GeO2 on Ge(001) (model 2), O atom (bonded to 2 Ge at 1.75 Å with an angle of 123°; 3.7 Å from the defect's centre; 1.8 Å into the amorphous GeO2 from the interface) at a Ge dangling bond (backed by three Ge) (charge 0; spin moment 1 μB; at the interface) in a stack by PBEsol ΔSCF on HSE06 geometries (remark: atoms' shifts narrowly missed their lab check; one small model of the interface) => ΔE$_{B}$^initial(O 1s) vs. the same atom without the defect -0.11 eV, final-state (screening) contribution to the O 1s binding energy shift relative to the same atom in the defect-free structure -0.04 eV
tetragonal Ti$_{2}$N (space group P4$_{2}$/mnm, No. 136), Zn substituting for Ti, rich limits from the elemental reference phases or the onset of spontaneous vacancy formation, neglecting secondary compound phases by PBEsol on r2SCAN geometries (remark: not checked against measurements) => Zn impurity formation energy in the Ti-rich limit, referenced to bulk Zn 3.22 eV, Zn impurity formation energy in the N-rich limit, referenced to bulk Zn 1.01 eV